Simulation summary

| formula | space group | case | theory | remark | result |
|---|---|---|---|---|---|
| Hf4N | Pm-3m | - | DFT (r2SCAN) | - | density of states within about 0.2 eV of the Fermi level 0.841 states/eV per atom; Drude plasma energy (mean over directions) 4.101 eV; resistivity times mean free path, ρλ (mean over directions) 11.54 10⁻¹⁶ Ω m² |
| triclinic AsS3ScSe | P1, triclinic | cell parameters taken from GaAsS3Se | DFT (PBEsol) | - | lowest optical phonon at the zone centre (negative if imaginary) 56.73 cm⁻¹; mean electronic relative permittivity 8.668; long-wavelength refractive index (mean over directions) 2.944 |
| ScInAlN3 | P3m1 | +1% biaxial strain in the (0001) plane | GW (G0W0 from r²SCAN) | - | computed smallest direct gap 3.563 eV |
| monoclinic Be2MgSSe2 | Cc, monoclinic | - | optB86b-vdW | - | hole mass (harmonic mean over directions) 0.487 m_e; energy of mixing from MgBe2Se3 and MgBe2S3 in the Cc structure -6.818 meV/atom |
| Rb2AgRhH6 | P-3m1 | - | DFT (r2SCAN) | - | mean electronic relative permittivity 3.411; long-wavelength refractive index (mean over directions) 1.847; birefringence (extraordinary less ordinary index) 0.386 |
| orthorhombic Co3HfIn3Ir3Lu2 | Imm2, orthorhombic | - | rev-vdW-DF2 | not the ground state | computed band gap 0.00 eV |
| triclinic AlGaMgS2SeTe | P1, triclinic | - | N12 | - | volume 24.9 Å³/atom |
| tetragonal AsGa3P2 | P-4m2, tetragonal | - | AM05 | doubtful: it includes the strain energy of another functional's geometry | formation energy -0.38 eV/atom |
| tetragonal IrMo2Si3 | P4/mmm, tetragonal | - | LAK | doubtful: it includes the strain energy of another functional's geometry | formation energy -0.12 eV/atom |
| TiNH | F-43m | on the lattice of ZrNH | hybrid DFT (HSE06) | - | mean distance to the nearest neighbour 2.159 Å; mean distance from the Ti site to its 8 nearest neighbours 2.159 Å |
| hexagonal Co3Si2Zr | P6/mmm, hexagonal | - | DFT (r2SCAN) | without LO-TO splitting | highest zone-center phonon 493 cm-1 |
| cubic AlBaO6SrTa | F-43m, cubic | - | PET-OMAD-S (machine-learned potential) | - | elastic Debye temperature 545.2 K |
| tetragonal O6PbSnTi2 | I4mm, tetragonal | - | MACE-MPA-0+D3(BJ) (machine-learned potential) | - | volume 13.9 Å³/atom |
| orthorhombic Te2TiZr2 | Cmcm, orthorhombic | - | optB88-vdW | - | density of states within about 0.4 eV of the Fermi level 0.785 states/eV per atom |
| trigonal Cs2F6Pb | P-3m1, trigonal | at 1.5 GPa | DFT (r2SCAN) | - | static dielectric constant 6.1 |
| Sr2AlVO6 | Fm-3m | - | PET-MAD-S 1.6 (machine-learned potential) | without LO-TO splitting | highest zone-center phonon 813 cm-1 |
| monoclinic NaO3 | P21, monoclinic | [001] axis strained uniaxially by +1% | DFT (r2SCAN) | - | density of states within about 0.2 eV of the Fermi level 1.140 states/eV per atom; energy relative to the unstrained cell 0.000 meV/atom; uniaxial stress, positive in tension 0.191 GPa |
| VAu3 | R-3m | - | HSEsol | - | computed band gap 0.00 eV |
| cubic CaCuGaLa | F-43m, cubic | - | RPA@r²SCAN | - | formation energy -0.31 eV/atom |
| trigonal CaMg2O8P2 | P-3, trigonal | - | DFT (PBEsol) | - | lowest optical phonon at the zone centre (negative if imaginary) 80.38 cm⁻¹; mean electronic relative permittivity 2.519; mean lattice thermal conductivity at 300 K 2.409 W/(m K); lattice thermal conductivity across the c axis at 300 K 2.456 W/(m K); lattice thermal conductivity along the c axis at 300 K 2.315 W/(m K); mean lattice thermal conductivity at 300 K with a single isotope of each element 2.414 W/(m K) |
| GeZr4S3Se7 | P3m1 | - | SevenNet-l3i5+D3(BJ) (machine-learned potential) | - | volume 23.5 Å³/atom |
| tetragonal Bi2SnTe | I-42d, tetragonal | - | DFT (r2SCAN) | - | volume 43.2 Å³/atom |
| monoclinic AlIn3P3Sb | Cm, monoclinic | cell parameters taken from Ga3AlP3Sb | hybrid DFT (HSE06) | - | computed smallest direct gap 1.283 eV |
| orthorhombic ClNaO2 | Cmcm, orthorhombic | - | DFT (LDA) | - | mean electronic relative permittivity 2.751; long-wavelength refractive index (mean over directions) 1.659 |